Simulation summary

Y migration by the vacancy mechanism in RhAl (Pm-3m) (on Rh's site, paired with a vacancy of Rh) was studied in PBEsol on r2SCAN geometries (remark: not checked against measurements; an upper bound; activation energies built on it missed their lab check), where its 3D migration barrier equals 3.70 eV and its peak energy of the highest impurity–vacancy exchange step, measured from the most strongly bound impurity–vacancy pair equals 1.82 eV.

Hf diffusion by exchange with a vacancy in cubic NbC (Fm3̄m) (substitutional on the Nb site, paired with V_Nb) was studied in r²SCAN (remark: not checked against measurements; activation energies built on it missed their lab check), where its 3D migration barrier equals 5.18 eV and its peak energy of the highest impurity–vacancy exchange step, measured from the most strongly bound impurity–vacancy pair equals 5.18 eV.

Rh migration by the interstitial mechanism in WSi2 (I4/mmm) was studied in r²SCAN (remark: not checked against measurements), where its migration barrier within the (001) plane equals 3.52 eV and its Em (3D), upper bound equals 3.91 eV.

Li diffusion by exchange with a vacancy in orthorhombic Ni₂Si (Pnma) (Ni-substitutional, in a pair with V_Ni, axes chosen so that c > a > b) was studied in PBEsol on r2SCAN geometries (remark: not checked against measurements; activation energies built on it missed their lab check), where its Em along [010] equals 1.43 eV, its upper bound on Em for in-plane migration in (001) equals 1.47 eV, its Em (3D), upper bound equals 1.55 eV and its peak energy of the highest impurity–vacancy exchange step, measured from the most strongly bound impurity–vacancy pair equals 1.37 eV.

Within PBEsol on r2SCAN geometries, Ptᵢ migration in hexagonal TaN (P6̄2m) (remark: not checked against measurements) is found to have an Em along [001] of 3.07 eV, an Em (3D), upper bound of 4.00 eV, an energy cost of the true interstitial over the most stable form, where it replaces a host atom on its site of 1.79 eV and a migration barrier for purely interstitial diffusion, without occupying a host lattice site of 1.77 eV.

Liᵢ migration in hexagonal NbB₂ (P6/mmm) was studied in PBEsol on r2SCAN geometries (remark: not checked against measurements), where its migration barrier within the (001) plane equals 0.23 eV, its 3D migration barrier equals 1.31 eV, its formation energy of the highest transition state for Li migration, referenced to bulk Li equals 6.60 eV, its energy cost of the true interstitial over the most stable form, where it replaces a host atom on its site equals 0.00 eV and its migration barrier for purely interstitial diffusion, without occupying a host lattice site equals 0.24 eV.

Within optB86b-vdW on r2SCAN geometries, Rh migration by the interstitial mechanism in Ta4N5 (I4/m) (remark: not checked against measurements) is found to have an Em along [001] of 4.48 eV, an Em (3D), upper bound of 4.54 eV and a formation energy of the highest transition state for Rh migration, referenced to bulk Rh of 7.38 eV.

Liᵢ migration in cubic W (Pm3̄n) was studied in RPBE on r2SCAN geometries (remark: not checked against measurements; activation energies built on it missed their lab check), where its 3D migration barrier equals 0.26 eV.

diffusion of the interstitial N along the coincidence interface of C54 TiSi2(001) with N-terminated wurtzite AlN(000-1) (4:9 surface cell match, 0.1° rotation, AlN strained by 2.5% and 1.9%, a < b < c setting) was studied in GGA-PBEsol (remark: the same calculation in r2SCAN missed its lab check; an idealized interface), where its activation energy for migration along [110] equals 1.73 eV, its in-plane diffusion barrier normal to [110] equals 1.73 eV, its lowest-direction migration energy relative to bulk equals 0.92 eV and its migration barrier in the easiest direction minus the bulk's, plus the segregation energy equals -1.21 eV.

Within PBEsol on r2SCAN geometries, Rh migration by the interstitial mechanism in W2C (P-31m) (remark: not checked against measurements) is found to have a migration barrier within the (001) plane of 1.50 eV, a 3D migration barrier of 2.69 eV and a formation energy of the highest transition state for Rh migration, referenced to bulk Rh of 5.52 eV.

Within PBEsol on r2SCAN geometries, Re diffusion by exchange with a vacancy in hexagonal HfB₂ (P6/mmm) (substitutional on the Hf site, paired with V_Hf) (remark: not checked against measurements; activation energies built on it missed their lab check) is found to have a migration barrier within the (001) plane of 6.35 eV, an Em (3D), upper bound of 9.25 eV and a peak energy of the highest impurity–vacancy exchange step, measured from the most strongly bound impurity–vacancy pair of 6.35 eV.

Within RPBE, diffusion of the interstitial N along the coincidence interface of Al3Sc(111) with Ti-terminated TiN(111) (domain-matched at 1:4 surface unit cells, 0° twist, TiN carrying strains of -3.4% and -3.4%) (remark: the same calculation in r2SCAN missed its lab check; an idealized interface) is found to have an activation energy for migration along [101̄] of 1.50 eV, an activation energy for migration along [1̄21̄] of 1.50 eV, a lowest-direction migration energy relative to bulk of 0.60 eV and a migration barrier in the easiest direction minus the bulk's, plus the segregation energy of -0.31 eV.

Inᵢ migration in hexagonal NbN (P6̄m2) was studied in r²SCAN (remark: not checked against measurements), where its 3D migration barrier equals 2.89 eV and its formation energy of the highest transition state for In migration, referenced to bulk In equals 16.95 eV.

Within GGA-PBEsol, diffusion of the O self-interstitial along the (01-12) twin boundary in corundum Al2O3 (charge -2) (remark: the same calculation in r2SCAN missed its lab check; no finite-size charge correction) is found to have an activation energy for migration along [21̄1̄0] of 0.97 eV, an activation energy for migration along [011̄1̄] of 0.44 eV and a lowest-direction migration energy relative to bulk of -0.07 eV.

diffusion of the pair of substitutional Cu and a vacancy on Ni sites along the coincidence interface of NiAl(110) with Si-terminated 3C-SiC(111) (domain-matched at 10:14 surface unit cells, 10.9° twist, SiC carrying strains of 1.4% and -0.6%) was studied in GGA-PBEsol (remark: the same calculation in r2SCAN missed its lab check; an idealized interface), where its activation energy for migration along [001] equals 3.11 eV.

Beᵢ migration in rhombohedral perovskite LaAlO₃ (path: the lowest for long-range travel, charge +2) was studied in HSE06 (remark: not checked against measurements), where its migration barrier Em equals 1.08 eV.

Sb diffusion by exchange with a vacancy in cubic RuTi (Pm3̄m) (substitutional on the Ti site, paired with V_Ti) was studied in r²SCAN (remark: not checked against measurements; activation energies built on it missed their lab check), where its 3D migration barrier equals 2.81 eV and its peak energy of the highest impurity–vacancy exchange step, measured from the most strongly bound impurity–vacancy pair equals 2.81 eV.

Ge diffusion by exchange with a vacancy in hexagonal TiB₂ (P6/mmm) (substitutional on the Ti site, paired with V_Ti) was studied in RPBE on r2SCAN geometries (remark: not checked against measurements; activation energies built on it missed their lab check), where its migration barrier within the (001) plane equals 4.54 eV, its Em (3D), upper bound equals 8.00 eV and its peak energy of the highest impurity–vacancy exchange step, measured from the most strongly bound impurity–vacancy pair equals 4.54 eV.

Within HSE06, Agᵢ migration in argutite (GeO₂) (path: the lowest for long-range travel along one line, charge +2) (remark: not checked against measurements) is found to have a migration barrier Em of 0.34 eV and a migration volume (positive if pressure raises the barrier) of -0.1 Å3.

Within r²SCAN, Niᵢ migration in hexagonal TaB₂ (P6/mmm) (remark: not checked against measurements; the ideal crystal is unstable in this method; a lower path may be missing) is found to have a migration barrier within the (001) plane of 3.17 eV, a 3D migration barrier of 3.23 eV, a formation energy of the highest transition state for Ni migration, referenced to bulk Ni of 7.32 eV and a migration barrier for purely interstitial diffusion, without occupying a host lattice site of 0.33 eV.

Reᵢ migration in hexagonal Pd₂Si (P6̄2m) was studied in optB86b-vdW on r2SCAN geometries (remark: not checked against measurements; a lower path may be missing), where its Em along [001] equals 2.71 eV, its formation energy of the highest transition state for Re migration, referenced to bulk Re equals 5.22 eV and its migration barrier for purely interstitial diffusion, without occupying a host lattice site equals 2.65 eV.

Os diffusion by exchange with a vacancy in tetragonal Ru₂Al₃ (I4/mmm) (substitutional on the Al site, paired with V_Al) was studied in optB86b-vdW on r2SCAN geometries (remark: not checked against measurements; an upper bound; activation energies built on it missed their lab check), where its migration barrier within the (001) plane equals 1.01 eV, its Em (3D), upper bound equals 2.74 eV and its peak energy of the highest impurity–vacancy exchange step, measured from the most strongly bound impurity–vacancy pair equals 0.66 eV.

Within RPBE on r2SCAN geometries, Gaᵢ migration in hexagonal VN (P6̄m2) (remark: not checked against measurements) is found to have a 3D migration barrier of 1.61 eV and a formation energy of the highest transition state for Ga migration, referenced to bulk Ga of 12.05 eV.

diffusion of the interstitial H along the Σ11 (113)[1-10] symmetric tilt grain boundary in fluorite CoSi2 was studied in RPBE (remark: not checked against measurements), where its activation energy for migration along [11̄0] equals 0.69 eV, its activation energy for migration along [332̄] equals 0.82 eV, its lowest-direction migration energy relative to bulk equals 0.48 eV and its migration barrier in the easiest direction minus the bulk's, plus the segregation energy equals 0.00 eV.

Oᵢ migration in zinc-blende ZnTe (path: the lowest for long-range travel, charge -2) was studied in r²SCAN (remark: not checked against measurements), where its migration barrier Em equals 1.86 eV, its migration volume (positive if pressure raises the barrier) equals -13.2 Å3, its rate of change of the diffusion barrier with equibiaxial tensile strain in the (001) plane, lowest value over orientations equals 25 meV/%, its highest slope of migration energy vs. tensile biaxial strain in the (001) plane among hop orientations equals 62 meV/%, its (∂Em/∂ε)_min over orientations, uniaxial stress along [110], tension positive equals -45 meV/% and its largest (most positive) strain coefficient of the migration energy among orientations, under uniaxial tension along [110] equals 70 meV/%.

Within PBEsol on r2SCAN geometries, In diffusion by exchange with a vacancy in hexagonal MoC (P6̄m2) (substitutional on the Mo site, paired with V_Mo) (remark: not checked against measurements; activation energies built on it missed their lab check) is found to have a migration barrier within the (001) plane of 4.06 eV, an Em (3D), upper bound of 4.15 eV and a peak energy of the highest impurity–vacancy exchange step, measured from the most strongly bound impurity–vacancy pair of 2.15 eV.

Y migration by the vacancy mechanism in RuAl (Pm-3m) (on Ru's site, paired with a vacancy of Ru) was studied in optB86b-vdW on r2SCAN geometries (remark: not checked against measurements; an upper bound; activation energies built on it missed their lab check), where its 3D migration barrier equals 2.06 eV and its peak energy of the highest impurity–vacancy exchange step, measured from the most strongly bound impurity–vacancy pair equals 1.12 eV.

diffusion of the pair of substitutional Sn and a vacancy on Si sites along the (114)[1-10] symmetric tilt grain boundary in C11b MoSi2 was studied in GGA-PBEsol (remark: not checked against measurements), where its activation energy for migration along [11̄0] equals 3.30 eV, its activation energy for migration along [221̄] equals 4.16 eV and its lowest-direction migration energy relative to bulk equals 2.43 eV.

Within r²SCAN, Sb migration by the interstitial mechanism in ZrC (Fm-3m) (remark: not checked against measurements) is found to have a 3D migration barrier of 4.59 eV, a formation energy of the highest transition state for Sb migration, referenced to bulk Sb of 12.72 eV, an energy cost of the true interstitial over the most stable form, where it replaces a host atom on its site of 3.00 eV and a migration barrier for purely interstitial diffusion, without occupying a host lattice site of 1.58 eV.

Within HSE06, V_O migration along the (100) twin boundary of monoclinic HfO₂ (defect charge 0) (remark: the same calculation in r2SCAN missed its lab check; not relaxed in its magnetic state) is found to have an activation energy for migration along [001] of 1.95 eV, a lowest-direction migration energy relative to bulk of -0.14 eV and a migration barrier in the easiest direction minus the bulk's, plus the segregation energy of -0.13 eV.

Be diffusion by exchange with a vacancy in hexagonal Zr (P6₃/mmc) (substitutional on the Zr site, paired with V_Zr) was studied in optB86b-vdW on r2SCAN geometries (remark: not checked against measurements), where its migration barrier within the (001) plane equals 0.94 eV, its Em (3D), upper bound equals 0.97 eV, its peak energy of the highest impurity–vacancy exchange step, measured from the most strongly bound impurity–vacancy pair equals 0.94 eV and its solute–vacancy binding energy (positive = attractive) equals 0.01 eV.

Within r²SCAN, migration of the B_{C}–V_{C} pair in B1 TaC (path: the lowest for long-range travel) (remark: not checked against measurements) is found to have a migration barrier Em of 4.33 eV.